formula; symmetry; system; theory; remark; electron affinity [eV]; measured
(11-1)-oriented Sn2Mg2AsP3 surface; C2, No. 5; MgSnAsP-terminated, with MgSnP2 beneath, from the bulk band edges; r2SCAN+rVV10; -; 3.90; -
(11-1)-oriented KOH·4H2O surface; P21/c, No. 14; O-terminated, with KH3 beneath, from the bulk band edges; DFT-HSE06; -; 0.75; -
(001)-oriented MoSn2O6 surface; P42/mnm, No. 136; SnO2-terminated, with MoO2 beneath, from the bulk band edges; r2SCAN+U; -; 3.49; -
(10-4)-oriented Sn3In4O12 surface; P1, No. 1; O-terminated, with 4 O beneath, from the bulk band edges; DFT-HSE06; -; 5.13; -
(001)-oriented IrSr2O5 surface; Pnma, No. 62; SrO-terminated, with 2 O beneath, from the bulk band edges; DFT-r2SCAN; -; 2.99; -
(001)-oriented Ba5Se4S surface; Immm, No. 71; terminated by half a plane of BaSe, with BaSe, BaSe and BaS beneath, from the bulk band edges; r2SCAN+rVV10; -; 2.34; -
Ba2Ru7O18; P-1; (010) surface, ending in O over RuO and O, from the bulk band edges; DFT-r2SCAN; -; 5.17; -
ZrNF; P21/c; (100) surface, ending in F over Zr, from the bulk band edges; DFT-HSE06; -; 5.27; -
(010)-oriented calcium pyroniobate surface; Cmc21, No. 36; O-terminated, with Ca and O beneath, from the bulk band edges; DFT-HSE06; -; 3.27; -
(100)-oriented CsSbSe2 surface; P21/c, No. 14; Sb-terminated, with Se beneath, from the bulk band edges; r2SCAN+rVV10; -; 3.15; -
(110)-oriented β-erbium pyrosilicate surface; -; terminated by 2 O, with Er beneath, from the bulk band edges; DFT-HSE06; 4f levels left out; 1.50; -
(10-1)-oriented Bi3AsSe3 surface; P21/m, No. 11; terminated by half a plane of Bi, with Se, half a plane of As, half a plane of Bi and Bi beneath, from the bulk band edges; r2SCAN+rVV10; -; 3.76; -
ErMoB4; Pbam; (010) surface, ending in B over B and Er, from the bulk band edges; DFT-r2SCAN; 4f levels left out; 4.24; -
(30-1)-oriented SnY2Se4 surface; C2/m, No. 12; terminated by 2 Se, with Y beneath, from the bulk band edges; DFT-HSE06; -; 3.65; -
(0001)-oriented Ru2SrO6 surface; P-31m, No. 162; terminated by half a plane of Sr, with 3 O beneath, from the bulk band edges; DFT-HSE06; -; 2.30; -
BaNi2(PO4)2; R-3; (01-15) surface, ending in O over O, from the bulk band edges; r2SCAN+U; -; 3.43; -
(100)-oriented rubidium chlorochromate surface; P21/c, No. 14; Cl-terminated, with CrO beneath, from the bulk band edges; DFT-r2SCAN; -; 4.78; -
(100)-oriented CdMg4S5 surface; I-4m2, No. 119; CdMg4S5-terminated, with CdMg4S5 beneath, from the bulk band edges; DFT-HSE06; -; 3.25; -
Ca2NbN3; C2/c; (20-1) surface, ending in N over Ca2NbN, from the bulk band edges; DFT-r2SCAN; -; 2.09; -
(001)-oriented α-Zn2BaAs2 surface; Pnma, No. 62; As-terminated, with Zn beneath, from the bulk band edges; DFT-HSE06; -; 3.76; -
(001)-oriented Bi2ErO4Br surface; P4/mmm, No. 123; terminated by half a plane of Br, with Bi beneath, from the bulk band edges; DFT-HSE06; 4f levels left out; 5.02; -
(110)-oriented CaReO4Cl·2H2O surface; Cmcm, No. 63; Ca-terminated, with O beneath, from the bulk band edges; DFT-r2SCAN; -; 3.12; -
Pb3SnTe4; Pmn21; (010) surface, ending in 2 Te over 2 Pb, from the bulk band edges; DFT-HSE06; -; 3.43; -
La2ZrS5; Pnma; (100) surface, ending in ZrS over 2 S, from the bulk band edges; DFT-HSE06; -; 4.02; -
half-Heusler ScPdSb; F-43m; (111) surface, ending in Sc over Pd, from the bulk band edges; DFT-r2SCAN; -; 3.00; -
(010)-oriented In6Ba4O13 surface; Iba2, No. 45; InO-terminated, with O beneath, from the bulk band edges; DFT-HSE06; -; 4.28; -
(101)-oriented Al2AuCuTe4 surface; I-4, No. 82; Cu-terminated, with Te beneath, from the bulk band edges; DFT-HSE06; -; 3.50; -
(102)-oriented Cu2Bi2O2TeSe surface; P4mm, No. 99; O-terminated, with Cu and Te beneath, from the bulk band edges; DFT-HSE06; -; 4.10; -
Y2Au5F21; P2/c; (010) surface, ending in 2 F over 2 F, Au, 2 F, Au2F4 and 2 F, from the bulk band edges; DFT-HSE06; -; 7.51; -
(0001)-oriented ZrCu3Cs2F12 surface; R-3m, No. 166; Cs-terminated, with 3 F beneath, from the bulk band edges; DFT-r2SCAN; -; 4.80; -
(10-10)-oriented zinc monoxide surface; P63mc, No. 186; ZnO-terminated, with ZnO beneath, from the bulk band edges; DFT-HSE06; -; 4.47; ZnO (wurtzite, P63mc): electron affinity 4.57 eV (298 K)
(010)-oriented aluminum orthotantalate surface; Pbcn, No. 60; terminated by 2 O, with Al beneath, from the bulk band edges; DFT-HSE06; -; 2.94; -